{"formula": "hydroxylated (101) face of α-cristobalite (SiO2) bearing 4.9 Q³ silanols per nm²", "case": "etch step (*O)3ZrF + HF(g) + H2O(g) → (*O)2ZrF2···*OH + H2O(g) (HF adding across the Zr-O back bond, with H2O as the proton's relay; Zr in place of the reacting Si atom), 1.63 nm² surface cell", "xc": "r²SCAN+rVV10", "remark": "this method missed its lab check on barriers; a lower path may exist; no saddle was found", "activation energy relative to the start of the reaction path [eV]": 0.00}